formula, symmetry, system, theory, remark, result
ordered Zn₀.₅Mg₀.₅Se, No. 8, Pm ordering, PET-OMAD-S (machine-learned potential), -, volume per atom 24.2 A^3/atom
ScGaO₃, No. 148, -, MACE-MPA-0 (machine-learned potential), without LO-TO splitting, top zone-centre optical mode 634 cm-1